Calculated properties

| Formula | Space group | Case | Method | Remark | Result | measured |
|---|---|---|---|---|---|---|
| Ga5PAs4 | Cm | Sb substituting for As (site 3 of 4), 1 in 12 | SevenNet-0 (machine-learned potential) | - | substitution energy 0.57 eV | - |
| quartz (O$_2$Si) | P3$_2$21 | - | HSE06@PBE | - | calculated band gap 7.69 eV | band gap 9.0 eV (quartz, approximate) |
| Se$_4$SnTa | P-3m1 | point defect Sb$_{\mathrm{Ta}}$, 1/4 substitution | rev-vdW-DF2 | - | substitution energy 1.29 eV | - |
| F$_3$PY$_2$ | Cmmm | - | HSE06@PBE | - | calculated widest gap near the Fermi level 1.872 eV; calculated gap between filled and empty levels 1.872 eV | - |
| SnMgO2 | P21/m | neutral Sn interstitial, 32-atom cell | PBE0 | doubtful | calculated widest gap near the Fermi level 1.262 eV | - |
| Ge$_4$SnTe$_5$(010) surface | Cm | slab thickness = 8.4 Å | HSEsol | - | calculated smallest direct gap 1.059 eV | - |
| AlAsTi(010) surface | Fdd2 | slab thickness = 4.4 Å | r2SCAN+rVV10 | doubtful: it includes the strain energy of another functional's geometry | surface energy 1.64 J/m² | - |
| S$_4$SnZr | P3m1 | point defect Al$_{\mathrm{Sn}}$, 1/4 substitution | r2SCAN+D3(BJ) | - | substitution energy -0.34 eV | - |
| AuGeLa | P6$_3$mc | - | LDA (VWN) | - | density of states within about 0.4 eV of the Fermi level 0.364 states/eV per atom | - |
| CaLi$_2$ | - | thin (10-10)-oriented layer, ca. 11 Å thick, outermost calcium exchanged for yttrium | r2SCAN+SOC | - | work function 3.05 eV | - |
| Al$_2$As$_4$Ga$_3$Sb(11-20) surface | R3m | slab thickness = 4.1 Å | vdW-DF-cx | doubtful: it includes the strain energy of another functional's geometry | surface energy 0.64 J/m² | - |
| CdPbTi$_2$ | I4/mmm | neutral point defect Ti$_{\mathrm{Cd}}$, 32-atom simulation cell | r2SCAN | - | density of states within about 0.4 eV of the Fermi level 0.898 states/eV per atom | - |